{"formula": "rock-salt AgCl(001)", "case": "8.2 Å thick film", "xc": "PBE0@PBE", "ionization potential [eV]": 7.03, "observed": "AgCl (Fm-3m): ionisation energy 7.55 eV (UPS)"}
{"formula": "ordered Mg0.4Cd0.6S0.2Te0.8(100)", "sg": "Imm2, no. 44", "case": "9.0 Å thick film", "xc": "PBEsol", "ionization potential [eV]": 5.68}
{"formula": "Ga3AlAs3Sb", "sg": "R3m", "case": "(11-20) surface, 8.2 Å film", "xc": "HSEsol", "ionization potential [eV]": 5.35}
{"formula": "RbAlO2(110)", "sg": "I-42d, no. 122", "case": "11.9 Å thick film", "xc": "WC", "ionization potential [eV]": 4.42}
{"formula": "GaAsO4(110)", "sg": "C2221, no. 20", "case": "5.0 Å thick film", "xc": "LAK", "ionization potential [eV]": 8.79}
{"formula": "SrTe2(100)", "sg": "I4/mcm, no. 140", "case": "10.4 Å thick film", "xc": "WC", "ionization potential [eV]": 4.79}
{"formula": "NaAcPb2S4", "sg": "I4/mmm", "case": "(100) surface, 14.8 Å film", "xc": "HSE06", "ionization potential [eV]": 4.60}
{"formula": "GeSiS3", "sg": "P21/c", "case": "sheet, 2 layers", "xc": "LDA", "ionization potential [eV]": 6.02}